SiO2(101) surface (α-cristobalite) bearing 4.9 OH/nm² as single silanols, reaction O-Si(OEt)3* + H2O + H2O → O-Si(OH)(OEt)2* + EtOH + H2O (co-reactant's ligand exchange; following O-H* + Si(OEt)4 → O-Si(OEt)3* + EtOH; the grafted Si is bonded to one O of the surface), surface cell area 1.63 nm² / RPBE//r2SCAN+rVV10 (remark: r2SCAN+rVV10 missed its lab check on barriers; a lower path may exist) / activation barrier (from the adsorbed state) 1.85 eV / transition-state energy (relative to the separated reactants) 1.26 eV / reverse barrier (from the adsorbed products) 1.00 eV / overall barrier (largest rise from any state to a later one, desorption included) 1.85 eV
Si(110), with one H on each top Si atom, etch step (*Si)(*SiH)SiCl2 + HCl(g) → (*Si)SiCl3 + *SiH2 (HCl breaking the Si-Si chain bond; once the site has reacted with 1 HCl), 1.25 nm² cell / HSE06-D3(BJ)//r2SCAN+rVV10 (remark: r2SCAN+rVV10 missed its lab check on barriers) / activation barrier (from the adsorbed state) 1.79 eV
H-Ge(111) surface with each top Ge atom singly terminated, etch step (*Ge)GeHF2 + HF(g) + H2O(g) → *GeH + GeHF3(g) + H2O(g) (HF breaking the last Ge-Ge back bond, with H2O as the proton's relay), 1.25 nm² supercell / rev-vdW-DF2//r2SCAN+rVV10 (remark: r2SCAN+rVV10 missed its lab check on barriers; a lower path may exist) / activation barrier (from the adsorbed state) 1.62 eV / transition-state energy (relative to the separated reactants) 0.73 eV / reverse barrier (from the adsorbed products) 0.93 eV